{"formula": "Sr2MgH6", "sg": "P-3m1, #164", "xc": "DFT-r2SCAN", "density [g/cm³]": 3.15, "energy above competing phases [meV/atom]": 5, "cohesive energy [eV/atom]": 2.69}